DFT results

When cubic Tc4W3Zr [Im-3m] is calculated with isotropic Eliashberg theory in PBEsol, the isotropic Migdal–Eliashberg critical temperature is 5.6 K.
When CsCl-type PdLi is calculated with isotropic Eliashberg theory in PBEsol, the isotropic Migdal–Eliashberg critical temperature is 0.0 K.
We ran isotropic Eliashberg theory in PBEsol on hexagonal Hg3Sr [P63/mmc] and found that its isotropic Migdal–Eliashberg critical temperature is 2.3 K.
When tetragonal Ru4TcNb4Y [P4/m] is calculated with isotropic Eliashberg theory in r2SCAN, the isotropic Migdal–Eliashberg critical temperature is 5.4 K.
We ran isotropic Eliashberg theory in PBEsol on LiTa2S4 [P-3m1] and found that its isotropic Migdal–Eliashberg critical temperature is 0.7 K.
When hexagonal Bi2RuZr6 [P-62m] is calculated with isotropic Eliashberg theory in PBEsol, the isotropic Migdal–Eliashberg critical temperature is 5.3 K.
When tetragonal Sn3AgBa [I4mm] is calculated with isotropic Eliashberg theory in PBEsol, the isotropic Migdal–Eliashberg critical temperature is 0.0 K.
We ran isotropic Eliashberg theory in PBEsol on LaY [Fd-3m] and found that its isotropic Migdal–Eliashberg critical temperature is 6.3 K. In experiments on LaY (phase not stated), the superconducting temperature is 1.7 K.
When tetragonal Al4Cu [P4/mcc] is calculated with isotropic Eliashberg theory in PBEsol, the isotropic Migdal–Eliashberg critical temperature is 3.0 K.
When hexagonal IrThSi [P63/mmc] is calculated with isotropic Eliashberg theory in PBEsol, the isotropic Migdal–Eliashberg critical temperature is 9.7 K. When IrThSi (tetragonal, I41md) is measured, the superconducting temperature is 6.5 K.
We ran isotropic Eliashberg theory in PBEsol on tetragonal SnPt5Ge [P4/mmm] and found that its isotropic Migdal–Eliashberg critical temperature is 0.0 K.
We ran isotropic Eliashberg theory in PBEsol on cubic SnInRh [F-43m] and found that its isotropic Migdal–Eliashberg critical temperature is 1.0 K.
When tetragonal CdMoZr2 [P4/mmm] is calculated with isotropic Eliashberg theory in PBEsol, the isotropic Migdal–Eliashberg critical temperature is 1.9 K.
We ran isotropic Eliashberg theory in PBEsol on NaCaAu2P2 [P-3m1] and found that its isotropic Migdal–Eliashberg critical temperature is 0.0 K.
We ran isotropic Eliashberg theory in PBEsol on LaN2 [C2/c] and found that its isotropic Migdal–Eliashberg critical temperature is 0.6 K.
We ran isotropic Eliashberg theory in PBEsol on KPtTl [Pnma] and found that its isotropic Migdal–Eliashberg critical temperature is 0.0 K.
When hexagonal cesium graphite [P6/mmm] is calculated with isotropic Eliashberg theory in r2SCAN, the isotropic Migdal–Eliashberg critical temperature is 0.2 K.
We ran isotropic Eliashberg theory in PBEsol on tetragonal ThLa4 [I4/m] and found that its isotropic Migdal–Eliashberg critical temperature is 10.7 K.
We ran isotropic Eliashberg theory in PBEsol on rhombohedral Th2La3 [R-3m] and found that its isotropic Migdal–Eliashberg critical temperature is 8.6 K.
When rhombohedral PbTh2Sb [R-3m] is calculated with isotropic Eliashberg theory in PBEsol, the isotropic Migdal–Eliashberg critical temperature is 0.0 K.
When cubic Be4ReMo [F-43m] is calculated with isotropic Eliashberg theory in PBEsol, the isotropic Migdal–Eliashberg critical temperature is 0.0 K.
We ran isotropic Eliashberg theory in r2SCAN on CaRh2 [Fd-3m] and found that its isotropic Migdal–Eliashberg critical temperature is 16.8 K. When it is measured, the superconducting temperature is 6.4 K (C15).
When rhombohedral ordered Ta0.5Nb0.5C [R-3m] is calculated with isotropic Eliashberg theory in PBEsol, the isotropic Migdal–Eliashberg critical temperature is 8.6 K.
When rhombohedral Ti2NH [R-3m] is calculated with isotropic Eliashberg theory in PBEsol, the isotropic Migdal–Eliashberg critical temperature is 0.0 K.
We ran isotropic Eliashberg theory in r2SCAN on CaTi2N3 [P-3m1] and found that its isotropic Migdal–Eliashberg critical temperature is 12.0 K.
When theta-copper dialuminide is calculated with isotropic Eliashberg theory in PBEsol, the isotropic Migdal–Eliashberg critical temperature is 0.2 K. When it is measured, the superconducting temperature is 1.02 K (Al2Cu type).
We ran isotropic Eliashberg theory in PBEsol on NaPdH2 [P4/mmm] and found that its isotropic Migdal–Eliashberg critical temperature is 0.0 K.
When tetragonal TaSiP [P4/nmm] is calculated with isotropic Eliashberg theory in PBEsol, the isotropic Migdal–Eliashberg critical temperature is 0.0 K.
When orthorhombic PdBaSb2 [Cmcm] is calculated with isotropic Eliashberg theory in PBEsol, the isotropic Migdal–Eliashberg critical temperature is 0.0 K.
When ScHfN2 [R-3m] is calculated with isotropic Eliashberg theory in PBEsol, the isotropic Migdal–Eliashberg critical temperature is 0.8 K.
When tetragonal Al2Pd5Sc [I4/mmm] is calculated with isotropic Eliashberg theory in PBEsol, the isotropic Migdal–Eliashberg critical temperature is 0.0 K.
We ran isotropic Eliashberg theory in PBEsol on tetragonal CdBa2 [I4/mmm] and found that its isotropic Migdal–Eliashberg critical temperature is 0.2 K.